First-principles data

ScTi2NbN4 in Cmmm, interstitial H
functional: r2SCAN meta-GGA
remark: in a cell of 16 atoms
binding energy of a single interstitial H atom: -1.93 eV
volume change on inserting one H atom: 4.6 Å^3